DFT results

At the HSE06 level, Co3Rh2PtNi2 (space group Cm) shows a D(E) averaged from about 0.4 eV below to about 0.4 eV above E_F of 0.405 states/eV per atom, a spin polarisation in the vicinity of the Fermi level of -42.29 % and a maximum site-projected spin moment of 2.269 μB.
According to r2SCAN, orthorhombic Pd2Sc2Ge3 (space group Cmcm) has a volume of 17.6 Å³/atom.
According to HLE17, a neutral titanium self-interstitial in hexagonal TiHfAsP (space group P63mc) (32-site supercell) has a D(E) averaged from about 0.4 eV below to about 0.4 eV above E_F of 0.475 states/eV per atom.
According to OFR2, trigonal NbTa2Hf9O3 (space group P-3m1) (remark: doubtful: it includes the strain energy of another functional's geometry) has a heat of formation of -1.07 eV per atom.
At the r²SCAN+SOC level, the (110) facet of tetragonal Pt4Sc5Mg (space group P4/mmm) (9.4 Å thick layer) shows a work function Φ of 3.69 eV.
Measurements on undoped SiO2 (phase not stated) find a band gap of 9.2 eV. At the HSE06 level, a cadmium atom occupying a silicon lattice site in low cristobalite (SiO2) (substitution level 1/8) (remark: doubtful: the cell isn't fully relaxed) shows a theoretical width of the largest electronic gap close to E_F of 3.909 eV, a theoretical ε(lowest unoccupied) − ε(highest occupied) of 2.115 eV, a net spin magnetic moment per cell of 2 μB and a maximum site-projected spin moment of 0.731 μB.
According to SOGGA, a (001) film of TaMgGe (around 14 Å in thickness, indices relative to the ordered structure's axes, outermost Mg exchanged for In) has a work function Φ of 4.49 eV.
According to HSE06, a neutral vacant lanthanum site (next to 5 Cl and 1 In) in monoclinic InLa4Cl5 (space group C2/m) (30-atom cell, chemical potentials of the pure elements) (remark: doubtful: it includes the strain energy of another functional's geometry) has a defect formation enthalpy ΔH_f of 0.61 eV.
According to MEAM (force field), the (100) surface of Nb2Fe (space group I4/mcm) (12.0 Å film) has a surface formation energy of 1.99 J m⁻².
At the HSE06 level, Sn substituting for As (site 1 of 3) in In2Ga3As3Sb2 (space group Cm) (1 in 9) shows a theoretical width of the largest electronic gap close to E_F of 0.258 eV and a theoretical ε(lowest unoccupied) − ε(highest occupied) of 0.000 eV.
According to PBEsol, Ba5Bi2O2 (space group C2/m) has a v_t (polycrystal) of 1.407 km/s and an elastic Debye temperature θ_D of 145.3 K.
According to PBEsol, a (10-10) film of Sn2ZnHf6 (approximately 13 Å thick, indexed in the unit cell of the ordered structure) has a work function Φ of 4.11 eV.